Relaxed structures from a DFT study of Hf on Zr's site next to Sc on Zr's site in ZrO2 (P21/c)

They can include metastable forms, forms that only their symmetry keeps from distorting, and reference structures, such as a clean host or a free molecule. Many lattices were held, and may come from another functional. Learned potentials proposed many of the starting structures, and made any amorphous part.

A supercell with the defect (1 Hf, 96 O, 1 Sc and 46 Zr atoms, charge -1), relaxed in r2SCAN:
144
Lattice="-4.2917 -10.4497 -5.2508 4.2917 -10.4497 5.2508 -11.1685 5.2249 5.2802" pbc="T T T"
Zr -3.39 -10.229 -3.732
O -4.957 -9.106 -2.739
O -4.485 -11.79 -2.504
O -4.482 -6.566 -2.5
O -2.616 -14.782 -1.824
O -2.62 -9.555 -1.824
O -7.771 -9.55 -1.815
O -2.616 -4.329 -1.827
Zr -6.06 -10.673 -1.509
Zr -6.052 -5.442 -1.515
Zr -3.82 -13.283 -1.099
Zr -8.973 -8.052 -1.09
Zr -3.818 -8.059 -1.097
O -2.103 -17.393 -0.793
O -7.258 -12.161 -0.791
O -2.104 -12.167 -0.796
O -12.413 -6.946 -0.77
O -7.253 -6.936 -0.784
O -2.102 -6.943 -0.797
O -0.245 -19.641 -0.12
O -5.386 -14.407 -0.114
O -0.237 -14.403 -0.123
O -10.544 -9.177 -0.101
O -5.391 -9.179 -0.109
O -0.24 -9.178 -0.122
O -10.539 -3.951 -0.101
O -5.382 -3.952 -0.114
O -0.235 -3.952 -0.126
O -4.917 -11.723 0.128
O -10.072 -6.497 0.141
O -4.913 -6.495 0.127
O -3.047 -13.961 0.802
O -8.204 -8.729 0.814
O -3.051 -8.737 0.805
O -13.365 -3.506 0.828
O -8.197 -3.515 0.812
O -3.042 -3.505 0.799
Zr -1.331 -18.068 1.105
Zr -6.519 -12.859 1.112
Zr -1.337 -12.843 1.108
Zr -11.643 -7.617 1.126
Zr -6.49 -7.612 1.121
Zr -1.334 -7.62 1.107
Zr -11.644 -2.397 1.122
Zr -6.484 -2.395 1.122
Zr -1.331 -2.385 1.099
Zr -4.249 -15.458 1.532
Zr 0.911 -15.452 1.515
Zr -9.403 -10.229 1.539
Zr -4.257 -10.235 1.535
Zr 0.908 -10.23 1.528
Zr -9.4 -5.007 1.54
Zr -4.245 -5.002 1.529
Zr 0.915 -5.01 1.523
Zr -4.252 0.22 1.535
O -2.527 -16.568 1.834
O -7.683 -11.332 1.843
O -2.539 -11.349 1.835
O -2.53 -6.122 1.831
O -7.689 -0.903 1.848
O -2.533 -0.894 1.836
O -12.844 -6.121 1.855
O -7.688 -6.123 1.851
O -5.81 -14.333 2.519
O -0.66 -14.331 2.507
O -10.975 -9.111 2.528
O -5.822 -9.101 2.522
O -0.667 -9.109 2.51
O -10.978 -3.888 2.526
O -5.815 -3.889 2.514
O -0.661 -3.882 2.506
O -5.821 1.344 2.522
O -5.324 -17.013 2.764
O -10.49 -11.795 2.766
O -5.351 -11.789 2.766
O -0.2 -11.79 2.752
O -10.505 -6.568 2.771
O -5.342 -6.561 2.752
O -0.193 -6.571 2.751
O -10.502 -1.347 2.769
O -5.351 -1.342 2.764
O -3.47 -14.771 3.431
O -3.485 -9.555 3.435
O 1.676 -9.562 3.434
O -8.633 -9.548 3.443
O -8.639 -4.329 3.444
O -3.473 -4.33 3.424
O -8.633 0.897 3.441
O -8.625 -14.768 3.457
Zr -6.942 -15.893 3.728
Zr -1.773 -10.667 3.741
Zr -1.765 -5.448 3.738
Zr -12.069 -10.678 3.753
Zr -6.921 -10.672 3.75
Zr -12.073 -5.444 3.758
Zr -6.907 -5.438 3.768
Zr -12.069 -0.22 3.755
Zr -6.92 -0.226 3.753
Zr -9.833 -13.306 4.153
Zr -4.682 -13.284 4.161
Zr 0.488 -13.272 4.15
Zr -9.829 -8.056 4.176
Zr 0.478 -8.067 4.154
Zr -4.69 -8.043 4.169
Zr -4.682 -2.852 4.186
Zr -9.827 -2.833 4.174
Zr -9.838 2.396 4.161
O -8.119 -12.163 4.475
O -2.966 -12.164 4.471
O 2.197 -12.153 4.451
O -8.135 -6.925 4.482
O -2.959 -6.947 4.459
O -8.124 -1.712 4.479
O -1.091 -9.188 5.138
O -6.283 -3.931 5.131
O -6.254 -9.185 5.15
O -10.933 -11.719 5.399
O -5.776 -11.724 5.393
O -0.623 -11.725 5.384
O -10.936 -6.494 5.404
O -5.79 -6.507 5.372
O -0.623 -6.496 5.381
O -10.934 -1.269 5.401
O -5.779 -1.265 5.393
O -10.932 3.963 5.391
O -9.062 -8.731 6.074
O -3.911 -8.74 6.061
O 1.241 -8.73 6.062
O -9.074 -3.505 6.079
O -3.915 -3.497 6.055
O -9.067 1.715 6.077
Zr -7.333 -7.596 6.379
Zr -2.206 -7.603 6.377
Zr -7.328 -2.426 6.386
Zr -5.109 -10.23 6.79
Sc -5.098 -5.02 6.813
O -8.549 -11.347 7.106
O -8.553 -6.116 7.115
O -3.375 -6.133 7.105
O -8.544 -0.905 7.108
O -6.681 -9.119 7.774
O -6.719 -3.89 7.807
O -6.234 -6.583 8.032
Hf -7.757 -5.435 8.985
